First-principles data

- BaOSe₂Si (P2₁2₁2₁), on the lattice of SrSiOSe2: SevenNet-0 (machine-learned potential) bulk elastic modulus 32 GPa
- C10H9BrClNO2 (P21), at 8 GPa: LDA (remark: doubtful) hole effective mass (harmonic mean over directions) 2.872 m_0